## Be3AlH9 (Cc, #9)
r2SCAN shifted to the HSE06 gap results
RI (long-wavelength limit): 1.75
clamped-ion dielectric permittivity ε(∞): 3.06
589 nm refractive index: 1.78
birefringence Δn at long wavelengths: 0.017
birefringence at a wavelength of 589 nm: 0.018
V_d: 35